Computed values

We ran r2SCAN on Ca2Ni4GeSi (No. 164) and found that its G is 42.4 GPa, its Young's modulus is 109 GPa, its Poisson coefficient is 0.29, its mass per unit volume is 5.05 g/cm3, its bulk modulus (K) is 79.4 GPa and its universal elastic anisotropy index is 2.1. When HfTiNbPd (No. 99) is calculated with r2SCAN, the G is 49.9 GPa, the Young's modulus is 135 GPa, the Poisson coefficient is 0.35, the mass per unit volume is 10 g/cm3, the bulk modulus (K) is 149 GPa and the universal elastic anisotropy index is 0.80. When CoFeF6 (No. 2) is calculated with r2SCAN+U, the G is 29.2 GPa, the Young's modulus is 65.2 GPa, the Poisson coefficient is 0.11, the mass per unit volume is 3.84 g/cm3, the bulk modulus (K) is 21.8 GPa and the universal elastic anisotropy index is 4.6. When CaRuIrGe2 (No. 119) is calculated with r2SCAN, the G is 65.6 GPa, the Young's modulus is 167 GPa, the Poisson coefficient is 0.27, the mass per unit volume is 8.83 g/cm3, the bulk modulus (K) is 121 GPa and the universal elastic anisotropy index is 0.26. When Y3Mg3PtAu2 (No. 189) is calculated with r2SCAN, the G is 22.1 GPa, the Young's modulus is 60.6 GPa, the Poisson coefficient is 0.37, the mass per unit volume is 7.71 g/cm3, the bulk modulus (K) is 80.6 GPa and the universal elastic anisotropy index is 1.0. When Y2OS (No. 129) is calculated with r2SCAN, the G is 43.7 GPa, the Young's modulus is 112 GPa, the Poisson coefficient is 0.28, the mass per unit volume is 4.55 g/cm3, the bulk modulus (K) is 85.2 GPa and the universal elastic anisotropy index is 1.6. We ran r2SCAN on BaSrAuO3 (No. 12) and found that its G is 40.7 GPa, its Young's modulus is 106 GPa, its Poisson coefficient is 0.30, its mass per unit volume is 7.56 g/cm3, its universal elastic anisotropy index is 1.4 and its Pugh's ratio B/G is 2.22. We ran r2SCAN+rVV10 on ordered CdTe0.25S0.75 (No. 160) and found that its G is 15.2 GPa, its Young's modulus is 41.8 GPa, its Poisson coefficient is 0.38, its mass per unit volume is 5.14 g/cm3, its bulk modulus (K) is 55.9 GPa and its universal elastic anisotropy index is 1.4. We ran r2SCAN on SrPd4Pt (No. 65) and found that its G is 55.4 GPa, its Young's modulus is 146 GPa, its Poisson coefficient is 0.31, its mass per unit volume is 10.6 g/cm3, its bulk modulus (K) is 129 GPa and its universal elastic anisotropy index is 0.12. When Ag(O2)F (No. 4) is calculated with r2SCAN+rVV10, the G is 12.4 GPa, the Young's modulus is 33.1 GPa, the Poisson coefficient is 0.34, the mass per unit volume is 4.91 g/cm3, the bulk modulus (K) is 32.3 GPa and the universal elastic anisotropy index is 0.92. When C10H22O2 (No. 14) is calculated with r2SCAN+rVV10, the G is 7.6 GPa, the Young's modulus is 19.5 GPa, the Poisson coefficient is 0.27, the mass per unit volume is 1.20 g/cm3, the bulk modulus (K) is 13.3 GPa and the universal elastic anisotropy index is 3.7. We ran r2SCAN on Pt4Cu (No. 87) and found that its G is 62.7 GPa, its Young's modulus is 174 GPa, its Poisson coefficient is 0.38, its mass per unit volume is 19.2 g/cm3, its bulk modulus (K) is 250 GPa and its universal elastic anisotropy index is 0.86. When TiNb3Ir4 (No. 123) is calculated with r2SCAN, the G is 106 GPa, the Young's modulus is 282 GPa, the Poisson coefficient is 0.32, the mass per unit volume is 14.6 g/cm3, the bulk modulus (K) is 267 GPa and the universal elastic anisotropy index is 0.53. When La4SiSbSe2 (P2/m) is calculated with r2SCAN+rVV10, the G is 37.0 GPa, the Young's modulus is 93.2 GPa, the Poisson coefficient is 0.26, the mass per unit volume is 5.86 g/cm3, the bulk modulus (K) is 64.4 GPa and the universal elastic anisotropy index is 1.3. Experiment gives TlBF4 (Pnma) a bulk modulus of 16.8 GPa. We ran r2SCAN on thallium(I) tetrafluoroborate (No. 62) and found that its G is 5.8 GPa, its Young's modulus is 15.9 GPa, its Poisson coefficient is 0.38, its mass per unit volume is 5.24 g/cm3, its bulk modulus (K) is 21.8 GPa and its universal elastic anisotropy index is 2.0. Experiment gives UBi (sodium chloride structure, Fm-3m) a density of 11.52 g/cm³. We ran r2SCAN+rVV10 on uranium monobismuthide (No. 166) and found that its G is 30.0 GPa, its Young's modulus is 76.6 GPa, its Poisson coefficient is 0.28, its mass per unit volume is 11.2 g/cm3, its bulk modulus (K) is 56.1 GPa and its universal elastic anisotropy index is 3.3. We ran r2SCAN on PrFeSi (No. 129) and found that its G is 36.7 GPa, its Young's modulus is 94.5 GPa, its Poisson coefficient is 0.29, its mass per unit volume is 6.20 g/cm3, its bulk modulus (K) is 73.7 GPa and its universal elastic anisotropy index is 0.85. When Ti5TaC6 (No. 12) is calculated with r2SCAN, the G is 209 GPa, the Young's modulus is 501 GPa, the Poisson coefficient is 0.20, the mass per unit volume is 6.61 g/cm3, the bulk modulus (K) is 276 GPa and the universal elastic anisotropy index is 0.00. When Sc4SbS2 (No. 63) is calculated with r2SCAN, the G is 47.6 GPa, the Young's modulus is 122 GPa, the Poisson coefficient is 0.28, the mass per unit volume is 4.25 g/cm3, the bulk modulus (K) is 91.3 GPa and the universal elastic anisotropy index is 0.53. We ran r2SCAN on YIr4Ge6 (I-42m) and found that its G is 72.5 GPa, its Young's modulus is 190 GPa, its Poisson coefficient is 0.31, its mass per unit volume is 11 g/cm3, its bulk modulus (K) is 168 GPa and its universal elastic anisotropy index is 0.79. When Mg2Rh5AlB2 (P4/mbm) is calculated with r2SCAN, the G is 103 GPa, the Young's modulus is 263 GPa, the Poisson coefficient is 0.28, the mass per unit volume is 8.04 g/cm3, the bulk modulus (K) is 197 GPa and the universal elastic anisotropy index is 0.13. When ordered Zr0.5Ti1.5Cu (No. 99) is calculated with r2SCAN, the G is 55.9 GPa, the Young's modulus is 146 GPa, the Poisson coefficient is 0.31, the mass per unit volume is 6.19 g/cm3, the bulk modulus (K) is 128 GPa and the universal elastic anisotropy index is 0.55. We ran r2SCAN on Y3Pd12Bi (No. 123) and found that its G is 56.3 GPa, its Young's modulus is 149 GPa, its Poisson coefficient is 0.32, its mass per unit volume is 10.6 g/cm3, its bulk modulus (K) is 140 GPa and its universal elastic anisotropy index is 0.26. When YCu4P2 (No. 136) is calculated with r2SCAN, the G is 61.3 GPa, the Young's modulus is 159 GPa, the Poisson coefficient is 0.30, the mass per unit volume is 6.85 g/cm3, the bulk modulus (K) is 132 GPa and the universal elastic anisotropy index is 0.33. When Ba2Zn7Al (No. 115) is calculated with r2SCAN, the G is 13.0 GPa, the Young's modulus is 35.6 GPa, the Poisson coefficient is 0.37, the mass per unit volume is 5.70 g/cm3, the bulk modulus (K) is 44.3 GPa and the universal elastic anisotropy index is 15. We ran r2SCAN on CaY3Ga2 (Pmc21) and found that its G is 29.3 GPa, its Young's modulus is 73.5 GPa, its Poisson coefficient is 0.26, its mass per unit volume is 4.74 g/cm3, its bulk modulus (K) is 48.5 GPa and its universal elastic anisotropy index is 0.61. We ran r2SCAN on KAuC2 (P4/mmm) and found that its G is 19.3 GPa, its Young's modulus is 49.9 GPa, its Poisson coefficient is 0.29, its mass per unit volume is 4.60 g/cm3, its bulk modulus (K) is 21.5 GPa and its universal elastic anisotropy index is 55. When Y2NiCoO6 (R-3) is calculated with r2SCAN+U, the G is 59.1 GPa, the Young's modulus is 160 GPa, the Poisson coefficient is 0.35, the mass per unit volume is 6.13 g/cm3, the bulk modulus (K) is 179 GPa and the universal elastic anisotropy index is 2.0. When Ba3Hg10In (Immm) is calculated with r2SCAN, the G is 9.8 GPa, the Young's modulus is 26.9 GPa, the Poisson coefficient is 0.38, the mass per unit volume is 10.5 g/cm3, the bulk modulus (K) is 35.7 GPa and the universal elastic anisotropy index is 1.4. We ran r2SCAN on La2Ru2Ga2B (No. 12) and found that its G is 26.3 GPa, its Young's modulus is 70.9 GPa, its Poisson coefficient is 0.35, its mass per unit volume is 7.50 g/cm3, its bulk modulus (K) is 66.6 GPa and its universal elastic anisotropy index is 2.9. When Li2SiO3 (Cmc21) is measured, the density is 2.52 g/cm³ (298 K). When lithium metasilicate (No. 36) is calculated with r2SCAN, the G is 55.2 GPa, the Young's modulus is 135 GPa, the Poisson coefficient is 0.23, the mass per unit volume is 2.55 g/cm3, the bulk modulus (K) is 82.1 GPa and the universal elastic anisotropy index is 0.20. When Y8GeTe3S3 (No. 166) is calculated with r2SCAN+rVV10, the G is 43.0 GPa, the Young's modulus is 107 GPa, the Poisson coefficient is 0.25, the mass per unit volume is 5.35 g/cm3, the bulk modulus (K) is 71.2 GPa and the universal elastic anisotropy index is 0.76.